First-principles data

The (10-14) surface of O3-NaScO2 (R-3m) was studied in r2SCAN, where its E_ads of H2O (this calculation's functional) equals -0.68 eV.
Within r2SCAN+rVV10, the (001) surface of RbLiSnO2 (C2/m) is found to have an E_ads of H2O (this calculation's functional) of -0.81 eV.
diyttrium tritelluride (Y2Te3) (#70) was studied in r2SCAN, where its E_ads of H2O (this calculation's functional) equals -0.96 eV.
Within r2SCAN+rVV10, a (110)-oriented surface of AgBHg2Se4 (#82) (slab: large) is found to have an E_ads of H2O (this calculation's functional) of -0.68 eV.